Calculated properties

α-PdCl₂(110), ligand transfer Cl* + Hacac → acac* + HCl, which hands acac to a top Pd atom (originally bonded to 4 Cl), 1.55 nm² slab cell
functional: r²SCAN+rVV10
remark: not checked against measurements
binding energy of the reactant on the surface before reaction (negative if bound): -0.65 eV
reaction energy to the adsorbed products, referenced to the separated reactants, excluding desorption: 1.81 eV
reaction energy ΔE = E(separated products) − E(separated reactants), lowest-energy surface structure found: 1.03 eV

MgF2(110), ligand transfer F* + SiCl3(CH3) → Cl* + SiFCl2(CH3), which hands Cl to a top Mg atom (originally bonded to 5 F), 1.58 nm² cell
functional: HSE06-D3(BJ)//r²SCAN+rVV10
remark: not checked against measurements
binding energy of the reactant on the surface before reaction (negative if bound): -1.01 eV
reaction energy to the adsorbed products, referenced to the separated reactants, excluding desorption: -0.74 eV

clean GaN(10-10), reaction C3H8(g) → CH(CH3)2* + H* (dissociative adsorption; CH(CH3)2 goes to the Ga atom and H to the N atom) at two top atoms that face each other across a trough (bare Ga and bare N), 1.32 nm² cell
functional: rev-vdW-DF2//r²SCAN+rVV10
remark: not checked against measurements
pre-reaction adsorption energy, negative when bound: -0.39 eV
reaction energy ΔE, separated reactants → product: -0.95 eV

hydroxylated monoclinic ZrO₂(001), with 7.5 bridging OH per nm², reaction O-Ta(NMe2)4* + H2O → O-Ta(NMe2)3(OH)* + HNMe2 (co-reactant's ligand exchange; following O-H* + Ta(NMe2)5 → O-Ta(NMe2)4* + HNMe2; the grafted Ta is bonded to two O of the surface), A_cell = 1.07 nm²
functional: HSE06-D3(BJ)//r²SCAN+rVV10
remark: not checked against measurements
reactant Ead (negative for exothermic adsorption): -0.64 eV
reaction energy from separated reactants to separated products: -0.68 eV
reaction energy from separated reactants to separated products at the most favorable site found: -1.39 eV

dimer-reconstructed Ge(100)-(2×1) surface with each dimer atom capped by one I, etch step (*Ge)2(*GeI)GeI + H2O(g) → (*Ge)2GeI(OH) + *GeHI (H2O breaking the Ge-Ge dimer bond), 1.28 nm² slab cell
functional: RPBE//r²SCAN+rVV10
remark: not checked against measurements
binding energy of the reactant on the surface before reaction (negative if bound): 0.01 eV
ΔE_rxn (separated reactants → product): 1.91 eV

clean cation-polar (A) InP(111)-2×2 surface, reaction Sb(CH3)3(g) → Sb(CH3)2* + CH3* (dissociative adsorption; Sb(CH3)2 goes to the P atom and CH3 to the In atom) at two bonded surface atoms (bare In and bare P), in-plane supercell area 1.80 nm²
functional: RPBE//r²SCAN+rVV10
remark: not checked against measurements
pre-reaction adsorption energy, negative when bound: -0.05 eV
reaction energy ΔE, separated reactants → product: 0.88 eV
ΔE_rxn from the separated reactants to the product, at the most favourable site found: 0.29 eV

iodine-passivated Si(100)-2×1 surface with one iodine atom on each dimer atom, etch step (*Si)2(*SiI)SiI + HF(g) → (*Si)2(*SiI)SiF + HI(g) (HF replacing I), A_cell = 1.18 nm²
functional: r²SCAN+rVV10
remark: not checked against measurements; includes the strain of a crowded layer
initial-state adsorption energy Ead (negative for binding): -0.23 eV
reaction energy from separated reactants to separated products: -0.38 eV
E(adsorbed products) − E(separated reactants): -0.67 eV
desorption energy of the gas-phase product: 0.29 eV

C(100)-(2×1):H diamond with one H per dimer C, etch step (*C)2(*CH)CH + HCl(g) → (*C)2CHCl + *CH2 (HCl breaking the C-C dimer bond), A_cell = 1.01 nm²
functional: RPBE//r²SCAN+rVV10
remark: not checked against measurements
initial-state adsorption energy Ead (negative for binding): 0.07 eV
ΔE (separated reactants → product): 2.22 eV

α-quartz SiO₂(0001) surface with 9.7 F atoms/nm², etch step (*O)2SiF2 + H(g) → (*O)SiHF2 + *O• (H• breaking the Si-O back bond, from the Si side), A_cell = 1.44 nm²
functional: r²SCAN+rVV10
remark: not checked against measurements
initial-state adsorption energy Ead (negative for binding): -0.06 eV
ΔE (separated reactants → product): 1.79 eV

AlN (10-10) facet with one Al–OH bond per top Al and one N–H bond per top N, reaction O-H* + TiCl4 → O-TiCl3* + HCl (first ligand exchange), A_cell = 0.93 nm²
functional: RPBE//r²SCAN+rVV10
remark: not checked against measurements
reactant Ead (negative for exothermic adsorption): 0.01 eV
reaction energy from separated reactants to separated products at the most favorable site found: 0.08 eV

β-ZrF₄ (100) surface, ligand transfer F* + B(CH3)3 → CH3* + BF(CH3)2, which hands CH3 to a top Zr atom (originally bonded to 6 F), 1.54 nm² slab cell
functional: r²SCAN+rVV10
remark: not checked against measurements
binding energy of the reactant on the surface before reaction (negative if bound): -0.34 eV
reaction energy from the separated reactants to the separated products: 0.77 eV
reaction energy to the adsorbed products, referenced to the separated reactants, excluding desorption: -0.12 eV
product desorption energy: 0.88 eV

F/NH-terminated β-Si₃N₄(0001) (6.0 F/nm², 6.0 NH/nm²), etch step (*N)2(*NH)SiF + H2O(g) → (*N)(*NH)SiF(OH) + *NH (H2O breaking the Si-N back bond (to *N)), A_cell = 1.50 nm²
functional: RPBE//r²SCAN+rVV10
remark: not checked against measurements
initial-state adsorption energy Ead (negative for binding): -0.06 eV
ΔE (separated reactants → product): 1.53 eV
reaction energy ΔE at the best site identified (product minus isolated reactants): 0.52 eV

hydroxylated rutile-phase SnO₂(110) bearing 4.7 terminal and 4.7 bridging OH groups per nm², reaction O-H* + WF6 → O-WF5* + HF (first ligand exchange), in-plane supercell area 1.29 nm²
functional: ωB97M-V//r²SCAN+rVV10
remark: not checked against measurements; other bonds change too; sensitive to the slab's thickness
pre-reaction adsorption energy, negative when bound: -0.91 eV

clean InAs(110), reaction GeH4(g) → GeH3* + H* (dissociative adsorption; GeH3 goes to the In atom and H to the As atom) at two bonded surface atoms (bare In and bare As), 1.57 nm² cell
functional: rev-vdW-DF2//r²SCAN+rVV10
remark: not checked against measurements
pre-reaction adsorption energy, negative when bound: -0.27 eV
reaction energy ΔE, separated reactants → product: -0.07 eV
ΔE_rxn from the separated reactants to the product, at the most favourable site found: -0.39 eV

clean cation-polar (A) GaAs(111)-2×2 surface, reaction Sb(CH3)3(g) → Sb(CH3)2* + CH3* (dissociative adsorption; Sb(CH3)2 goes to the Ga atom and CH3 to the As atom) at two bonded surface atoms (bare Ga and bare As), in-plane supercell area 1.66 nm²
functional: HSE06-D3(BJ)//r²SCAN+rVV10
remark: not checked against measurements
pre-reaction adsorption energy, negative when bound: -1.07 eV
reaction energy ΔE, separated reactants → product: -0.49 eV

bare monoclinic WO3(001), reaction H2 → H* + H* (dissociative adsorption), 1.08 nm² cell
functional: ωB97M-V//r²SCAN+rVV10
remark: not checked against measurements
pre-reaction adsorption energy, negative when bound: -0.19 eV
reaction energy ΔE, separated reactants → product: 0.91 eV

Si₀.₅Ge₀.₅(100)-(2×1):Cl (one Cl per dimer atom), etch step (*Si)2SiCl2 + HCl(g) → (*Si)SiCl3 + *SiH (HCl breaking the Si-Si back bond; once the site has reacted with 1 HCl), target Si starting with two Si–Cl bonds (2.06, 2.07 Å) and two Si–Si bonds (2.36, 2.38 Å), 2.38 Å bond severed, in-plane cell area 1.22 nm²
functional: HSE06-D3(BJ)//r²SCAN+rVV10
remark: not checked against measurements; includes the strain of a crowded layer; one random arrangement of the alloy
initial-state adsorption energy Ead (negative for binding): -0.18 eV
reaction energy ΔE at the best site identified (product minus isolated reactants): -0.60 eV

α-Al₂O₃(0001) after chlorination, bearing 5.1 terminal Cl and 5.1 bridging OH per nm², reaction O-H* + AlMe2(OiPr) → O-AlMe(OiPr)* + CH4 (first ligand exchange), in-plane supercell area 1.37 nm²
functional: ωB97M-V//r²SCAN+rVV10
remark: not checked against measurements
pre-reaction adsorption energy, negative when bound: -1.47 eV
reaction energy from separated reactants to separated products: -2.48 eV
reaction energy at the most stable site found, from separated reactants to separated products: -2.87 eV
reaction energy to the adsorbed product state, referenced to the separated reactants, before desorption: -2.58 eV
desorption energy of the gaseous product: 0.10 eV

non-crystalline InGaZnO₄ bearing 6.9 surface OH groups per nm², reaction O-H* + InEt3 → O-InEt2* + C2H6 (first ligand exchange), A_cell = 1.16 nm²
functional: r²SCAN+rVV10
remark: not checked against measurements; one patch of a glass that a learned potential made
reactant Ead (negative for exothermic adsorption): -1.57 eV
reaction energy from separated reactants to separated products: -2.42 eV
reaction energy from separated reactants to separated products at the most favorable site found: -2.51 eV
ΔE_rxn from separated reactants to products still adsorbed on the surface: -2.77 eV
desorption energy of the gas-phase product: 0.35 eV

clean w-ZnO(10-10), ligand transfer O* + WOF4 → O-WOF3* + F*, which hands F to a top Zn atom (originally bonded to 3 O), 1.34 nm² slab cell
functional: r²SCAN+rVV10
remark: not checked against measurements
binding energy of the reactant on the surface before reaction (negative if bound): -2.59 eV
ΔE_rxn (separated reactants → product): -2.12 eV
ΔE (separated reactants → product, best site): -2.27 eV

GaF3(01-12) at its fivefold site, ligand transfer F* + BCl3 → Cl* + BFCl2, which hands Cl to a top Ga atom (originally bonded to 5 F; already with 1 Cl in place of as many F), 2.01 nm² cell
functional: HSE06-D3(BJ)//r²SCAN+rVV10
remark: not checked against measurements
binding energy of the reactant on the surface before reaction (negative if bound): -1.08 eV

amorphous HfOF₂, ligand transfer F* + AlCl(CH3)2 → Cl* + AlF(CH3)2, which hands Cl to a top Hf atom (originally bonded to 6 F), 1.39 nm² slab cell
functional: rev-vdW-DF2//r²SCAN+rVV10
remark: not checked against measurements; one site of one small amorphous model
binding energy of the reactant on the surface before reaction (negative if bound): -1.64 eV
reaction energy from the separated reactants to the separated products: 0.03 eV
reaction energy to the adsorbed products, referenced to the separated reactants, excluding desorption: -1.73 eV
product desorption energy: 1.75 eV

clean GaN(10-10) apart from one Sc atom occupying the nearest like top-layer site not bonded to the site, reaction NH3(g) + CH3* → NH2* + CH4(g) (exchange with a surface group; the molecule's H atom bonds to the surface group's C atom, and the rest of the molecule stays on the surface) at a surface Ga atom, H bonded to a neighbouring N, A = 1.32 nm² per cell
functional: HSE06-D3(BJ)//r²SCAN+rVV10
remark: not checked against measurements
pre-reaction adsorption energy, negative when bound: -1.60 eV
reaction energy from separated reactants to separated products: -1.09 eV
reaction energy to the adsorbed product state, referenced to the separated reactants, before desorption: -1.48 eV
desorption energy of the gaseous product: 0.39 eV

H-covered InN(0001)-2×2 with N adatoms, reaction NH2(g) + H* → NH3(g) (abstraction by a radical) at a surface N adatom, 1.30 nm² cell
functional: rev-vdW-DF2//r²SCAN+rVV10
remark: not checked against measurements; the surface has already gained unpaired spins
pre-reaction adsorption energy, negative when bound: -1.31 eV

H-terminated 4H-SiC(0001) (one H per surface Si atom), etch step (*C)3Si• + CH3F(g) → (*C)3SiF + CH3(g) (the dangling bond taking F from CH3F), A_cell = 0.98 nm²
functional: RPBE//r²SCAN+rVV10
remark: not checked against measurements; on the hexagonally stacked one of this polytype's two terraces
initial-state adsorption energy Ead (negative for binding): 0.03 eV
reaction energy from separated reactants to separated products: -1.41 eV
E(adsorbed products) − E(separated reactants): -1.40 eV
desorption energy of the gas-phase product: -0.01 eV

non-crystalline Ta₂O₅ with 4.7 surface OH per nm², reaction O-Ti(OiPr)3* + H2O → O-Ti(OH)(OiPr)2* + iPrOH (co-reactant's ligand exchange; following O-H* + Ti(OiPr)4 → O-Ti(OiPr)3* + iPrOH; the grafted Ti is bonded to two O and one OH of the surface), in-plane supercell area 1.27 nm²
functional: RPBE//r²SCAN+rVV10
remark: not checked against measurements; one patch of a glass that a learned potential made
pre-reaction adsorption energy, negative when bound: -0.18 eV
reaction energy from separated reactants to separated products: 0.00 eV
reaction energy at the most stable site found, from separated reactants to separated products: -0.40 eV
reaction energy to the adsorbed product state, referenced to the separated reactants, before desorption: 0.16 eV
desorption energy of the gaseous product: -0.16 eV

β-PbF2(111), ligand transfer F* + SiCl2(CH3)2 → Cl* + SiFCl(CH3)2, which hands Cl to a top Pb atom (originally bonded to 7 F), 1.35 nm² cell
functional: rev-vdW-DF2//r²SCAN+rVV10
remark: not checked against measurements
binding energy of the reactant on the surface before reaction (negative if bound): -0.41 eV

CoCl₂ (10-14), ligand transfer Cl* + CF3COOH → CF3COO* + HCl, which hands CF3COO to a top Co atom (originally bonded to 5 Cl), 1.49 nm² slab cell
functional: ωB97M-V//r²SCAN+rVV10
remark: not checked against measurements
binding energy of the reactant on the surface before reaction (negative if bound): -0.85 eV
reaction energy from the separated reactants to the separated products: 0.34 eV
reaction energy to the adsorbed products, referenced to the separated reactants, excluding desorption: -0.09 eV
product desorption energy: 0.43 eV
reaction energy ΔE = E(separated products) − E(separated reactants), lowest-energy surface structure found: 0.19 eV

hydroxylated TiO₂ (anatase) (001), 4.7 terminal OH/nm^2, reaction O-Ti(C5Me5)(OMe)2* + H2O → O-Ti(C5Me5)(OH)(OMe)* + MeOH (co-reactant's ligand exchange; following O-H* + Ti(C5Me5)(OMe)3 → O-Ti(C5Me5)(OMe)2* + MeOH; the grafted Ti is bonded to one O of the surface), in-plane supercell area 1.28 nm²
functional: RPBE//r²SCAN+rVV10
remark: not checked against measurements
pre-reaction adsorption energy, negative when bound: -0.12 eV
reaction energy from separated reactants to separated products: -0.01 eV
reaction energy to the adsorbed product state, referenced to the separated reactants, before desorption: 0.72 eV
desorption energy of the gaseous product: -0.74 eV

α-AlF₃(01-12) at the pentacoordinated surface site, ligand transfer F* + Al(C2H5)3 → C2H5* + AlF(C2H5)2, which hands C2H5 to a top Al atom (originally bonded to 5 F), 1.92 nm² slab cell
functional: RPBE//r²SCAN+rVV10
remark: not checked against measurements
binding energy of the reactant on the surface before reaction (negative if bound): -0.35 eV
reaction energy to the adsorbed products, referenced to the separated reactants, excluding desorption: 0.64 eV
reaction energy ΔE = E(separated products) − E(separated reactants), lowest-energy surface structure found: 0.73 eV

(001)-(2×1) surface of Si₀.₂₅Ge₀.₇₅ strained to silicon (−3.0%), hydrogen-terminated away from the reaction site, reaction B2H6(g) → BH3* + BH3(g) (dissociative adsorption) at the two atoms of one dimer (bare Si and bare Si), in-plane supercell area 2.36 nm²
functional: r²SCAN+rVV10
remark: not checked against measurements; one random arrangement of the alloy
pre-reaction adsorption energy, negative when bound: -0.29 eV
reaction energy from separated reactants to separated products: -0.07 eV

δ-ZnCl₂ cut to expose its (100) plane, ligand transfer Cl* + Zn(C2H5)2 → C2H5* + ZnCl(C2H5), which hands C2H5 to a top Zn atom (originally bonded to 4 Cl), 1.82 nm² slab cell
functional: r²SCAN+rVV10
remark: not checked against measurements
binding energy of the reactant on the surface before reaction (negative if bound): -0.54 eV
reaction energy from the separated reactants to the separated products: 0.52 eV
reaction energy to the adsorbed products, referenced to the separated reactants, excluding desorption: 0.09 eV
product desorption energy: 0.44 eV
reaction energy ΔE = E(separated products) − E(separated reactants), lowest-energy surface structure found: 0.33 eV